Calculated properties

1. TlSb in Fm$\bar{3}$m: DFT-PBEsol magnetic moment 0.00 μB/atom
2. Zn2Ga5Al in Pm: r2SCAN+rVV10 magnetic moment 0.00 μB/atom
3. Sr$_{2}$IrSiC$_{6}$ in P$\bar{6}$m2: DFT-r2SCAN magnetic moment 0.00 μB/atom
4. ZrBeB$_{4}$ in Cmmm: DFT-PBE magnetic moment 0.00 μB/atom
5. CaPd3B in Pm-3m: DFT-r2SCAN magnetic moment 0.00 μB/atom
6. Cu2ZnSiTe4 in I-4: r2SCAN+rVV10 magnetic moment 0.00 μB/atom
7. L21 Ru$_{2}$MnSb: DFT-r2SCAN magnetic moment 0.00 μB/atom
8. CsPHF$_{5}$ in P1: DFT-r2SCAN magnetic moment 0.00 μB/atom